{"formula": "amorphous InGaZnO4 cooled from the melt at 3 K/ps", "case": "In atom (bonded to 6 O; 3.42 Å from the defect) at interstitial H (charge -1; as H on metal; nearest metals Zn at 1.8 Å, In at 2.0 Å, Zn at 2.1 Å, Ga at 3.1 Å and Ga at 3.4 Å)", "xc": "DFT (r2SCAN)", "remark": "such values missed their lab check, which had only other elements; a learned potential made the glass; usually not the lowest form at this charge; includes a lasting rearrangement of the glass", "quadrupole coupling C_Q of ¹¹⁵In [MHz]": 102, "field-gradient asymmetry η": 0.86}